Compound, Symmetry, Functional, Remark, Formation energy per atom [eV atom⁻¹]
Co2Rh5Pt, I4/mmm, r2SCAN meta-GGA, doubtful: it includes the strain energy of another functional's geometry, 0.0
copper(II) niobate, "C2/m, no. 12", DFT-LDA, not the ground state; doubtful: it includes the strain energy of another functional's geometry, -2.3
neptunium monosulfide, "Pm-3m, no. 221", DFT (PBEsol), -, -0.9
RuSbP, Pmn21, r2SCAN meta-GGA, -, -0.4
In2Ag3, "P-3m1, no. 164", RPA@PBEsol, doubtful: it includes the strain energy of another functional's geometry, 0.0
Pd3CrAs2, "Ibam, no. 72", HSE06 hybrid DFT, doubtful: it includes the strain energy of another functional's geometry, -0.4
P2TeSeS, "C2/m, no. 12", PBEsol+D3(BJ), doubtful: it relaxed to a cell whose proportions differ from the given one's by over 8%, -0.1
Sn5S2SeTe2, "C2/m, no. 12", r2SCAN meta-GGA, -, -0.3